| crystal | space group | functional | result |
|---|---|---|---|
| Al2CO | I-42d | r²SCAN | maximum e_33 over all directions 0.22 C/m²; max. longitudinal piezo coefficient d 0.8 pC/N; highest shear-mode piezoelectric charge coefficient 1.5 pC/N; hydrostatic piezoelectric strain coefficient (magnitude) 0.0 pC/N; maximum longitudinal g coefficient 8.3 mV m/N; maximum thickness-mode electromechanical coupling coefficient k_t² 0.1 % |
| Mg2TeS | I-42d, tetragonal | r2SCAN+rVV10 and r2SCAN | maximum e_33 over all directions 0.27 C/m²; max. longitudinal piezo coefficient d 5.5 pC/N; highest shear-mode piezoelectric charge coefficient 9.8 pC/N; hydrostatic piezoelectric strain coefficient (magnitude) 0.0 pC/N; maximum longitudinal g coefficient 85.3 mV m/N; maximum thickness-mode electromechanical coupling coefficient k_t² 1.4 % |
| InAgSiS4 | I-4, tetragonal | r²SCAN | maximum e_33 over all directions 0.27 C/m²; max. longitudinal piezo coefficient d 7.2 pC/N; highest shear-mode piezoelectric charge coefficient 18.7 pC/N; hydrostatic piezoelectric strain coefficient (magnitude) 0.0 pC/N; maximum longitudinal g coefficient 89.0 mV m/N; maximum thickness-mode electromechanical coupling coefficient k_t² 1.5 % |
| Ag3NbS4 | P-43m | r2SCAN+rVV10 and r2SCAN | maximum e_33 over all directions 0.04 C/m²; max. longitudinal piezo coefficient d 2.9 pC/N; highest shear-mode piezoelectric charge coefficient 5.0 pC/N; hydrostatic piezoelectric strain coefficient (magnitude) 0.0 pC/N; maximum longitudinal g coefficient 62.9 mV m/N; maximum thickness-mode electromechanical coupling coefficient k_t² 0.1 % |
| SbP3O9 | Cc | r²SCAN | maximum e_33 over all directions 0.84 C/m²; max. longitudinal piezo coefficient d 10.7 pC/N; highest shear-mode piezoelectric charge coefficient 17.8 pC/N; hydrostatic piezoelectric strain coefficient (magnitude) 14.3 pC/N; maximum longitudinal g coefficient 114 mV m/N; maximum thickness-mode electromechanical coupling coefficient k_t² 8.5 % |
| Hg3BeTe4 | P-43m | r2SCAN+rVV10 and r2SCAN | maximum e_33 over all directions 0.12 C/m²; hydrostatic piezoelectric strain coefficient (magnitude) 0.0 pC/N; maximum longitudinal g coefficient 14.6 mV m/N; maximum thickness-mode electromechanical coupling coefficient k_t² 0.1 %; maximum thickness-shear-mode (TSM) coupling coefficient k² 0.3 %; maximum clamped-film piezoelectric constant e_31,f 0.10 C/m² |
| benitoite-type CaKP3O9 | - | r²SCAN | maximum e_33 over all directions 0.09 C/m²; max. longitudinal piezo coefficient d 1.7 pC/N; highest shear-mode piezoelectric charge coefficient 3.5 pC/N; hydrostatic piezoelectric strain coefficient (magnitude) 0.0 pC/N; maximum longitudinal g coefficient 38.0 mV m/N; maximum thickness-mode electromechanical coupling coefficient k_t² 0.2 % |
| Ag2SnTeS2 | Imm2 | r2SCAN+rVV10 and r2SCAN | maximum e_33 over all directions 0.39 C/m²; max. longitudinal piezo coefficient d 9.6 pC/N; highest shear-mode piezoelectric charge coefficient 15.6 pC/N; hydrostatic piezoelectric strain coefficient (magnitude) 2.8 pC/N; maximum longitudinal g coefficient 90.2 mV m/N; maximum thickness-mode electromechanical coupling coefficient k_t² 2.0 % |
| BiGaPd2Hf2 | I-42d, tetragonal | r²SCAN | maximum e_33 over all directions 0.24 C/m²; max. longitudinal piezo coefficient d 1.8 pC/N; highest shear-mode piezoelectric charge coefficient 3.7 pC/N; hydrostatic piezoelectric strain coefficient (magnitude) 0.0 pC/N; maximum longitudinal g coefficient 8.6 mV m/N; maximum thickness-mode electromechanical coupling coefficient k_t² 0.1 % |
| AgGaSiS4 | I-4 | r²SCAN | maximum e_33 over all directions 0.24 C/m²; max. longitudinal piezo coefficient d 4.7 pC/N; highest shear-mode piezoelectric charge coefficient 8.9 pC/N; hydrostatic piezoelectric strain coefficient (magnitude) 0.0 pC/N; maximum longitudinal g coefficient 62.8 mV m/N; maximum thickness-mode electromechanical coupling coefficient k_t² 1.0 % |
| Ag3CuIn4Te8 | P-4 | r2SCAN+rVV10 and r2SCAN | maximum e_33 over all directions 0.08 C/m²; max. longitudinal piezo coefficient d 2.0 pC/N; highest shear-mode piezoelectric charge coefficient 3.9 pC/N; hydrostatic piezoelectric strain coefficient (magnitude) 0.0 pC/N; maximum longitudinal g coefficient 17.9 mV m/N; maximum thickness-mode electromechanical coupling coefficient k_t² 0.1 % |
| Au3AsS3 | R3c, rhombohedral | r²SCAN | maximum e_33 over all directions 0.39 C/m²; max. longitudinal piezo coefficient d 12.8 pC/N; highest shear-mode piezoelectric charge coefficient 12.5 pC/N; hydrostatic piezoelectric strain coefficient (magnitude) 6.9 pC/N; maximum longitudinal g coefficient 158 mV m/N; maximum thickness-mode electromechanical coupling coefficient k_t² 4.3 % |
| kalsilite (AlKSiO4) | P6_3, hexagonal | r²SCAN | maximum e_33 over all directions 0.40 C/m²; max. longitudinal piezo coefficient d 2.1 pC/N; hydrostatic piezoelectric strain coefficient (magnitude) 1.1 pC/N; maximum longitudinal g coefficient 36.5 mV m/N; maximum thickness-mode electromechanical coupling coefficient k_t² 1.3 %; maximum thickness-shear-mode (TSM) coupling coefficient k² 0.6 % |
| Zn2CdMgTe4 | I-42m, tetragonal | r2SCAN+rVV10 and r2SCAN | maximum e_33 over all directions 0.05 C/m²; max. longitudinal piezo coefficient d 1.0 pC/N; highest shear-mode piezoelectric charge coefficient 2.3 pC/N; hydrostatic piezoelectric strain coefficient (magnitude) 0.0 pC/N; maximum longitudinal g coefficient 11.9 mV m/N; maximum thickness-mode electromechanical coupling coefficient k_t² 0.0 % |
| In2Se2S | I4_1md, tetragonal | r2SCAN+rVV10 and r2SCAN | maximum e_33 over all directions 0.16 C/m²; max. longitudinal piezo coefficient d 5.3 pC/N; highest shear-mode piezoelectric charge coefficient 12.2 pC/N; hydrostatic piezoelectric strain coefficient (magnitude) 2.4 pC/N; maximum longitudinal g coefficient 73.1 mV m/N; maximum thickness-mode electromechanical coupling coefficient k_t² 1.1 % |
| La3CuGeS7 | P63 | r²SCAN | maximum e_33 over all directions 0.67 C/m²; max. longitudinal piezo coefficient d 14.1 pC/N; highest shear-mode piezoelectric charge coefficient 17.4 pC/N; hydrostatic piezoelectric strain coefficient (magnitude) 0.1 pC/N; maximum longitudinal g coefficient 85.1 mV m/N; maximum thickness-mode electromechanical coupling coefficient k_t² 3.1 % |
| Ga3Ag3SiSe8 | P-4, tetragonal | r2SCAN+rVV10 and r2SCAN | maximum e_33 over all directions 0.22 C/m²; max. longitudinal piezo coefficient d 5.5 pC/N; highest shear-mode piezoelectric charge coefficient 12.5 pC/N; hydrostatic piezoelectric strain coefficient (magnitude) 0.0 pC/N; maximum longitudinal g coefficient 62.8 mV m/N; maximum thickness-mode electromechanical coupling coefficient k_t² 0.7 % |
| InTa7O19 | P-6c2 | r²SCAN | maximum e_33 over all directions 0.24 C/m²; hydrostatic piezoelectric strain coefficient (magnitude) 0.0 pC/N; maximum longitudinal g coefficient 21.9 mV m/N; maximum thickness-mode electromechanical coupling coefficient k_t² 0.1 %; maximum clamped-film piezoelectric constant e_31,f 0.45 C/m²; energy-harvesting figure of merit FOM_max 0.72 GPa |
| RhF4 | Fdd2 | PBEsol+U | maximum e_33 over all directions 0.23 C/m²; max. longitudinal piezo coefficient d 8.3 pC/N; highest shear-mode piezoelectric charge coefficient 6.8 pC/N; hydrostatic piezoelectric strain coefficient (magnitude) 7.7 pC/N; maximum longitudinal g coefficient 238 mV m/N; maximum thickness-mode electromechanical coupling coefficient k_t² 5.1 % |
| BiAs2S4 | P1, triclinic | r2SCAN+rVV10 and r2SCAN | maximum e_33 over all directions 1.00 C/m²; max. longitudinal piezo coefficient d 65.5 pC/N; highest shear-mode piezoelectric charge coefficient 118 pC/N; hydrostatic piezoelectric strain coefficient (magnitude) 28.6 pC/N; maximum longitudinal g coefficient 291 mV m/N; maximum thickness-mode electromechanical coupling coefficient k_t² 19.5 % |
| Gd2Ge2O7 | P1, triclinic | r2SCAN and HSE06 | maximum e_33 over all directions 0.87 C/m²; max. longitudinal piezo coefficient d 13.6 pC/N; highest shear-mode piezoelectric charge coefficient 29.8 pC/N; hydrostatic piezoelectric strain coefficient (magnitude) 0.8 pC/N; maximum longitudinal g coefficient 81.2 mV m/N; maximum thickness-mode electromechanical coupling coefficient k_t² 2.8 % |
| MoCoTeO6 | P2_12_12, orthorhombic | r2SCAN+U+rVV10 and HSE06 | maximum e_33 over all directions 0.09 C/m²; max. longitudinal piezo coefficient d 1.5 pC/N; highest shear-mode piezoelectric charge coefficient 5.0 pC/N; hydrostatic piezoelectric strain coefficient (magnitude) 0.0 pC/N; maximum longitudinal g coefficient 12.5 mV m/N; maximum thickness-mode electromechanical coupling coefficient k_t² 0.1 % |
| Ag2MgGeO4 | I-4 | r²SCAN | maximum e_33 over all directions 0.46 C/m²; hydrostatic piezoelectric strain coefficient (magnitude) 0.0 pC/N; maximum thickness-mode electromechanical coupling coefficient k_t² 1.8 %; maximum clamped-film piezoelectric constant e_31,f 0.80 C/m²; energy-harvesting figure of merit FOM_max 7.4 GPa |
| C5H12CdCl3N | Cc | r2SCAN+rVV10 and r2SCAN | maximum e_33 over all directions 0.14 C/m²; max. longitudinal piezo coefficient d 6.6 pC/N; highest shear-mode piezoelectric charge coefficient 8.0 pC/N; hydrostatic piezoelectric strain coefficient (magnitude) 3.2 pC/N; maximum longitudinal g coefficient 148 mV m/N; maximum clamped-film piezoelectric constant e_31,f 0.11 C/m² |